DFT results

Q: What does r2SCAN give for orthorhombic HfNbSn (No. 64)?
A: The shear modulus is 45 GPa and the Young's modulus is 122 GPa.